According to transition-state theory on r²SCAN+rVV10, the reaction O-H* + HfCp2Cl2 → O-Hf(C5H5)2Cl* + HCl (HfCp2Cl2 = dichlorobis(cyclopentadienyl)hafnium) at a full inhibitor layer of acetic acid (bound by AcOH + OH* → C2H3O2* + H2O; 3.4 per nm²), less one molecule per cell, on a-SiO2 with a surface OH coverage of 4.1 per nm² (1.45 nm² slab cell, gas phase at 10 Pa) (remark: not checked against measurements; an unconfirmed saddle; one patch of a glass that a learned potential made; the slab has a lower form; with estimated vibrations) has an Arrhenius activation energy Ea with the adsorbed state as initial state, T = 250 °C of 0.91 eV, a log10 of the prefactor of the reaction from the adsorbed state in s⁻¹ at 250 °C of 11.4, a log10(k/s⁻¹) from the adsorbed state at 250 °C of 2.6, a log10(k_rev/s⁻¹) at 250 °C of 12.5 and a log10 of the reaction probability at 250 °C of -7.0. At the transition-state theory on optB88-vdW//r²SCAN+rVV10 level, the reaction Hf(OtBu)4 → C16H35HfO4* + H* (by C-H scission; Hf(OtBu)4 = tetrakis(tert-butoxo)hafnium) at a full inhibitor layer of butanal (bound by butanal → C4H7O* + ½ H2; 3.8 per nm²), less one molecule per cell, on clean Ru(0001) (1.57 nm² slab cell, gas phase at 10 Pa) (remark: not checked against measurements; with estimated vibrations) shows an Arrhenius activation energy Ea with the adsorbed state as initial state, T = 250 °C of 1.02 eV, a log10(k/s⁻¹) from the adsorbed state at 250 °C of 1.5, a log10(k_rev/s⁻¹) at 250 °C of 7.2 and a log10 of the reaction probability at 250 °C of -5.3. At the transition-state theory on rev-vdW-DF2//r²SCAN+rVV10 level, the reaction Hf(NEtMe)4 → C12H31HfN4* + H* (by C-H scission; Hf(NEtMe)4 = tetrakis(ethylmethylamido)hafnium) at a full inhibitor layer of butanethiol (bound by BuSH → C4H9* + S* + ½ H2; 2.7 per nm²) on bare W(110) (1.48 nm² cell, gas at 10 Pa) (remark: not checked against measurements; its electronic state is in doubt; the inhibitors move aside, over an unknown barrier; with estimated vibrations) shows an Arrhenius activation energy Ea with the adsorbed state as initial state, T = 250 °C of 0.94 eV and a log10(k/s⁻¹) from the adsorbed state at 250 °C of 0.4. According to transition-state theory on HSE06-D3(BJ)//r²SCAN+rVV10, the reaction O-H* + SiMe3Cl → O-SiMe3* + HCl (SiMe3Cl = chlorotrimethylsilane) on amorphous HfO2 with 6.7 OH per nm² (1.19 nm² cell, gas at 10 Pa) (remark: r2SCAN+rVV10 missed its lab check on sticking probabilities; a lower path may exist; one patch of a glass that a learned potential made) has an Arrhenius activation energy Ea with the adsorbed state as initial state, T = 250 °C of 0.98 eV, a log10(k/s⁻¹) from the adsorbed state at 250 °C of 2.6 and a log10 of the reaction probability at 250 °C of -4.8.